First-principles data

- RuGe2 [I4/mcm]: HSE c33 325.7 GPa, c44 85.30 GPa, highest Gamma-point phonon wavenumber of the calculated cell 293.4 cm⁻¹, Poisson's ratio (Hill) 0.293, isotropic aggregate VP 5.743 km/s, speed of sound (shear waves, polycrystal) 3.107 km/s